O2 at the OH-terminated 4H-SiC(0001) surface, one OH per topmost Si, coverage 1.02 per nm², intact; r2SCAN+rVV10 (remark: not checked against measurements; an idealized termination); adsorption energy (negative if bound): -0.13 eV
GaMe3 adsorbed on Si(110), with one H on each top Si atom, coverage 0.80 per nm², intact; HSE06-D3//r2SCAN+rVV10 (remark: not checked against measurements); adsorption energy (negative if bound): -0.51 eV